When the Al2 Ni1 Y1 (100) surface (Cmmm, #65) (8.3 Å thick layer) is calculated with HSE06 (remark: doubtful: it includes the strain energy of another functional's geometry), the surface formation energy is 1.6 J/m2.

We ran optB88-vdW on the Co1 In1 Ni2 Sb1 (11-20) surface (P-6m2, #187) (8.2 Å thick layer) and found that its surface formation energy is 1.3 J/m2.

We ran MEAM (force field) on the D022 VPt3 (100) surface (I4/mmm, #139) (3.8 Å thick layer) and found that its surface formation energy is 2.5 J/m2.

When the HfGa2-type TiAl2 (001) surface (12.1 Å thick layer) is calculated with LDA (remark: doubtful: it includes the strain energy of another functional's geometry), the surface formation energy is 1.9 J/m2.

We ran HSE06 on the Y1 Zn2 Zr1 (110) surface (Fm-3m, #225) (9.6 Å thick layer) (remark: doubtful: it includes the strain energy of another functional's geometry) and found that its surface formation energy is 1.4 J/m2.

When the Al2 Ti3 W3 (10-10) surface (R32, #155) (10.2 Å thick layer) is calculated with HSE06 (remark: doubtful: it includes the strain energy of another functional's geometry), the surface formation energy is 2.4 J/m2.

When the (110) surface of Mg3AgCu2 (P4/mmm) (6.6 Å film) is calculated with r²SCAN+SOC (remark: doubtful: it includes the strain energy of another functional's geometry), the surface formation energy is 1.1 J/m2.

We ran SevenNet-0 (machine-learned potential) on the Hf1 N3 Nb1 Ti1 (11-20) surface (P3m1, #156) (4.6 Å thick layer) and found that its surface formation energy is 2.2 J/m2.

When the Al2 Ni1 Ti1 (001) surface (Cmcm, #63) (6.2 Å thick layer) is calculated with MEAM (force field), the surface formation energy is 1.9 J/m2.

We ran r2SCAN on the (110) surface of CaLa3Pt2 (Pmc21) (4.3 Å film) and found that its surface formation energy is 0.7 J/m2.

When the Hf5 N4 (001) surface (I4/m, #87) (9.1 Å thick layer) is calculated with HSEsol (remark: doubtful: it includes the strain energy of another functional's geometry), the surface formation energy is 1.8 J/m2.

We ran r²SCAN+rVV10 on the (11-20) surface of BaPdNiZn (R3m) (8.6 Å film) and found that its surface formation energy is 1.1 J/m2.